Q: What does r2SCAN meta-GGA give for ThNi (space group Cmcm, no. 63)?
A: The density is 11.15 g/cm³, the cohesive energy is 5.68 eV/atom and the states at Fermi level is 0.755 per eV per atom.